formula & symmetry & functional & heat capacity per unit mass at constant volume and 298 K [kJ/(kg K)] \\
\hline
triclinic bismuth manganese vanadium oxide BiMnVO$_5$ & P$\bar{1}$ & r2SCAN+U & 0.392 \\
orthorhombic lithium strontium arsenide LiSrAs & Pnma & r2SCAN meta-GGA & 0.408 \\
β-cobaltous sulfate & - & r2SCAN+U & 0.626 \\
monoclinic zirconium titanium sulfide ZrTiS$_4$ & P2/m & r2SCAN+rVV10 & 0.502 \\
monoclinic lanthanum gallium nitride La$_2$GaN$_3$ & C2/c & r2SCAN meta-GGA & 0.320 \\
KYW2O8 & C2/c & r2SCAN meta-GGA & 0.361 \\
Ca4HoO(BO3)3 & Cm & r2SCAN meta-GGA & 0.595 \\
monoclinic Ga$_2$BaSiO$_6$ & C2/c & r2SCAN meta-GGA & 0.451 \\
orthorhombic FeMgSiO$_4$ & Pnma & r2SCAN+U & 0.703 \\
monoclinic K$_3$VO$_8$C & Cm & r2SCAN meta-GGA & 0.764 \\
monoclinic titanium tungsten oxide Ti$_2$WO$_6$ & C2/m & r2SCAN+U & 0.448 \\
rhombohedral ZnHgSeS & R3m & r2SCAN+rVV10 & 0.249 \\
MnCrF4 & P21/c & r2SCAN+U & 0.709 \\
monoclinic yttrium tungsten oxide YWO$_4$ & C2 & r2SCAN+U & 0.339 \\
orthorhombic CrLaOS$_2$ & Pnma & r2SCAN meta-GGA & 0.400 \\
monoclinic copper hydrogen selenite & P2$_1$/c & r2SCAN+rVV10 & 0.561 \\
pseudocubic Si$_3$P$_4$ & P$\bar{4}$3m & r2SCAN meta-GGA & 0.681 \\
KLiSe & P4/nmm & r2SCAN meta-GGA & 0.555 \\
monoclinic strontium silver zirconium sulfide Sr$_2$Ag$_2$ZrS$_5$ & C2/m & r2SCAN meta-GGA & 0.365 \\
Cd3(BO3)2 & Pnnm & r2SCAN meta-GGA & 0.417 \\
Sc2Se3 & C2/m & r2SCAN meta-GGA & 0.360 \\
BiCu2InSe4 & I-42m & r2SCAN+rVV10 & 0.251 \\
YScO3 & P63cm & r2SCAN meta-GGA & 0.535 \\
monoclinic titanium(IV) sulfite & P2$_1$/c & r2SCAN+U & 0.742 \\